Pt2NiFe4 (I4/mmm), (1 0 5) surface plane by r2SCAN meta-GGA → surface energy per unit area 2.07 J/m2
Pb2F3 (P4/mmm) by r²SCAN+rVV10 → ΔE_f -2.30 eV/atom
Fe2CdTe4 (Pmn21) by r2SCAN meta-GGA → density 5.54 g cm⁻³, decomposition energy ΔE_d (compound minus competing phases) 93 meV per atom, E_coh 2.93 eV/atom
Ba2Fe3O7 (R3m) by HSE06 hybrid DFT → ΔE_f -2.12 eV/atom